Simulation summary

Task: estimate the r²SCAN+rVV10 result for triclinic HfZrO4(001) [baddeleyite (001)] on top of aragonite-type LaBO3(101).
Answer: work of separation 1.52 J/m², shortest distance across 1.55 Å and interface dipole 1.87 eV

Q: What does r2SCAN give for O interstitial at the TiSi(001)/Si(111) interface (0.49 x 10^14 cm^-2) (remark: an idealized interface; this method failed its lab check)?
A: The shift of the electron barrier (doped less clean) is -0.02 eV.